Calculated properties

crystal & symmetry & system & method & substitution energy [eV] \\
\hline
Y$_4$Zr$_3$O$_{12}$ & P$\bar{1}$ & P$_{\mathrm{O}}$ defect (site 1 of 6), 1-in-24 replacement & r2SCAN & 7.1 \\